Calculated properties

PBEsol predicts that monoclinic Ta2MoAl7Co (Cm, no. 8) has a formation energy per atom of -0.24 eV atom⁻¹. When HgN3 (P21/c) is measured, the formation enthalpy is 592 kJ/mol for Hg2(N3)2, or 0.767 eV/atom (298 K). vdW-DF-cx predicts that monoclinic HgN3 (P2_1/c, no. 14) has a formation energy per atom of 0.37 eV atom⁻¹. r2SCAN gives BaAl2ZrO6 (P4/mmm) a formation energy per atom of -3.22 eV atom⁻¹. PBEsol predicts that Fe2PtNiN (P4/mmm) has a formation energy per atom of -0.20 eV atom⁻¹.